DFT results

Within RPBE on r2SCAN geometries, the recoil ejection of Cl from the surface of Si(111) with one Si-H bond per outermost atom, of which 7.8 per nm² are converted to Si-Cl (1.15 nm² slab at 0 K, outermost Cl launched along the outward normal, 1 bond to substrate Si) (remark: the same calculation in r2SCAN missed its lab check on differences between elements' cohesive energies) is found to have a frozen-atom removal energy (to take neutral Cl far away with every atom frozen) of 3.68 eV. Within PBEsol on r2SCAN geometries, the recoil ejection of O from the surface of bare α-quartz SiO2(0001), closed by siloxane bridges (kick 50° from the outward normal at a random open azimuth to the O atom, which has 2 O-Si bonds to the surface and is outermost, 1.44 nm² cell at 0 K) (remark: not checked against measurements) is found to have a frozen-atom removal energy (to take neutral O far away with every atom frozen) of 9.23 eV.